First-principles data

HSE06 on r²SCAN geometries predicts that a Ga atom (neighbours O at 1.87, 1.90, 1.93 and 2.06 Å; H at 1.75 Å; nearest metal In at 3.17 Å; 1.75 Å from the defect) at an O vacancy holding two H (charge +2; as one H on metal and a hydroxyl; the missing O was bonded to 1 In and 2 Ga; nearest metals Ga at 1.8 Å, Ga at 2.0 Å, In at 2.6 Å, In at 3.3 Å and In at 3.3 Å) in amorphous In-Ga oxide (In:Ga = 2:1) (remark: such values missed their lab check; a learned potential made the glass; includes a lasting rearrangement of the glass) has a nuclear quadrupole coupling constant C_Q of ⁷¹Ga of 24.7 MHz and an EFG tensor asymmetry of 0.63. ωB97X-D3(BJ) gives the product complex of the gas-phase silylation Ru(Me-amd)2(CO)2 + SiH2Cl2 → Ru(Me-amd)(SiHCl2)(CO)2 + HMe-amd (singlet; HMe-amd: N,N'-dimethylacetamidine, Me-amd: N,N'-dimethylacetamidinate) a Ru-N internuclear distance for the bond broken in going from reactants to products of 2.16 Å, a Ru-N Mayer bond order (bond broken by the reaction) of 0.40, a H-Si internuclear distance for the bond broken in going from reactants to products of 2.91 Å, a H-Si Mayer bond order (bond broken by the reaction) of 0.00, a Ru–Si distance (bond formed in the reaction) of 2.33 Å and a Mayer bond order of the Ru–Si bond formed in the reaction of 0.96. ωB97X-D3(BJ) predicts that the product complex of the gas-phase protolysis YCp3 + HI → YCp2I + CpH (singlet) has a relative entropy at 298 K and 1 bar (vs. separated reactants) of -118.6 J/(mol K) and a Hirshfeld fragment charge (first reactant) of 0.27 e. DFT (r2SCAN) gives Cl at a vacancy trap on the Ta sublattice of hexagonal TaB2 (tantalum diboride) (space group P6/mmm) (Cl next to 10 B and 2 Ta) (remark: the real crystal is probably full of vacancies, unlike this ideal one) an energy quantum of the softest of the three localised chlorine vibrations with the host held fixed of 30 meV, a Cl vibrational energy ħω (middle of three modes, frozen host lattice) of 34 meV and a highest Cl vibrational frequency ħω in the rigid-lattice approximation of 41 meV. hybrid DFT (HSE06) gives the Li-Mg pair (Li(i)–Mg(Hf)) in monoclinic hafnium oxide (space group P21/c) (charge 0, spin 1/2, about C1 symmetry, nucleus: Hf with 7 O at 2.08 to 2.25 Å, 2.25 Å from the atom with the most spin) (remark: this charge is never the stable one; the isotropic part lacks core polarization) a ¹⁷⁷Hf isotropic hyperfine parameter a_iso of -14.3 MHz and a ¹⁷⁷Hf dipolar HFC A_dip (A∥ = A_iso + 2A_dip) of -0.69 MHz. hybrid DFT (HSE06) predicts that Ni on B's site in BN (space group F-43m) (charge +1, spin 1, about Cs symmetry, nucleus: N with 3 B at 1.53 to 1.55 Å and 1 Ni at 1.77 Å, 1.77 Å from the atom with the most spin) has an isotropic hyperfine parameter A_iso of ¹⁴N of 9.37 MHz, a ¹⁴N anisotropic hyperfine constant b (A∥ = a + 2b) of 7.21 MHz, a ¹⁴N quadrupole coupling constant e²qQ/h of 0.43 MHz, an asymmetry parameter of the electric-field-gradient (EFG) tensor of 0.02, a net unpaired spin inside the atomic Voronoi polyhedron of 0.250 electrons and a PAW-sphere s spin population of the atom of 0.010 electrons. hybrid DFT (HSE06) gives interstitial vanadium in zinc-blende GeSi (space group F-43m) (an ordered alloy, charge 0, spin 1/2, about C3v symmetry, nucleus: Ge with 4 Si at 2.38 to 2.40 Å, 4.91 Å from the atom with the most spin) (remark: the ground state is unsure) a net unpaired spin inside the atomic Voronoi polyhedron of 0.020 electrons, a PAW-sphere s spin population of the atom of 0.006 electrons, an integrated p spin density inside the atomic PAW sphere of 0.015 electrons and an atomic d spin population ρd (PAW sphere) of -0.001 electrons. r²SCAN on HSE06 geometries predicts that the N-Li pair (NO–LiGa) in β-gallium oxide (space group C2/m) (charge 0, spin 1/2, on the O site with 3 Ga at a mean 1.91 Å and the Ga site with 6 O at a mean 2.00 Å, about C1 symmetry, nucleus: O with 3 Ga at 1.83 to 1.94 Å, 2.83 Å from the atom with the most spin) has an oxygen-17 quadrupole coupling constant (QCC) of 6.59 MHz and a net unpaired spin inside the atomic Voronoi polyhedron of 0.019 electrons. r²SCAN on r²SCAN+rVV10 geometries gives reacted acetylacetone (enol) (split into C5H7O2 (on La) and H (on O)) on hydroxylated hexagonal La2O3(0001) surface at a coverage of 10.0 OH nm⁻² (coverage 0.83 per nm²) (remark: one of several forms of this termination; the surface is metastable, as it has a lower form; other products may be lower) a ΔE_vac (adsorbate-covered minus adsorbate-free surface) of 0.15 eV. RPBE on rescaled r²SCAN geometries predicts that a free-standing 0.49 nm thick (111) film of ScAl (space group Pm-3m) (5 atomic layers, both faces Al-terminated) (remark: this method missed its lab check on elements' work functions; partly reconstructed from the ideal cut) has a workfunction ϕ of 3.24 eV. DFT-PBEsol gives a (110) superlattice of rock-salt MgO and ZnO (2 and 1 cation planes in turn, stress-free, space group Immm, pseudocubic axes a ≤ b) (remark: not checked against measurements) a cell parameter a of 4.231 Å, a lattice parameter b of 4.231 Å, a length of lattice vector c of 4.227 Å, a cell volume per formula unit of 18.92 Å³ and a max. cell-angle deviation from 90° of 0.1 deg. DFT (r2SCAN) predicts that Be diffusing interstitially in hexagonal ZrB2 (zirconium diboride) (space group P6/mmm) has a QB(Be, TS) from Bader charge analysis of 1.23 e, a Be magnetic moment at the saddle point of 0 Bohr magnetons, a V_rel (saddle point) of 9.7 Å³, a closest Be-B contact in the saddle-point configuration of 1.78 Å and a closest Be-Zr contact in the saddle-point configuration of 2.03 Å. DFT (r2SCAN) predicts that an Al vacancy near the SiO2/Al0.25Ga0.75N interface, polar faces of Al0.25Ga0.75N (3.1 Å into the Al0.25Ga0.75N from interface 1, the metal face, (0001), of Al0.25Ga0.75N against SiO2, at a site bonded to 4 N, Fermi level at the VBM of Al0.25Ga0.75N, against fcc Al) (remark: one site in one model; includes a wider rearrangement of the stack; not converged with the cell's size; not checked against measurements) has a defect formation energy in charge state -3 of 12.61 eV. rev-vdW-DF2 gives 4-layer GaSe with AbbA CaaC AccA CbbC stacking (sites lettered from the bottom, anions in capitals) (remark: not checked against measurements) a lattice parameter fixed to that of the isolated monolayer of 3.783 Å, a Δφ (electrostatic potential in vacuum, above minus below) of 0.0 mV and an out-of-plane 2D polarization (positive upward) of 0.000 pC/m. ωB97M-V//ωB97X-D3(BJ) gives the gas-phase abstraction Cu(P(CH3)3)(acac) + Cl → Cu(P(CH2)(CH3)2)(acac) + HCl (acac: acetylacetonate) (remark: this method missed its lab check on transition metals' reaction enthalpies) an enthalpy change of the reaction at 298 K of -13.5 kJ/mol, a ΔrG(100 °C, 1 bar) of -20.4 kJ/mol, a ΔrG(200 °C, 1 bar) of -22.2 kJ/mol, a ΔrG(300 °C, 1 bar) of -24.0 kJ/mol and a ΔrG(400 °C, 1 bar) of -25.9 kJ/mol. DFT (r2SCAN) predicts that interstitial O (O(i)) in cubic VC (vanadium carbide) (space group Fm-3m) (most stable site, O takes a site of C and pushes that atom out, O next to 6 V and 1 C, host C displaced off the lattice sites) (remark: run without spin, though r2SCAN would give the crystal moments; rough, from a coarse k-mesh) has a relaxation volume ΔV_rel of 8.9 Å³.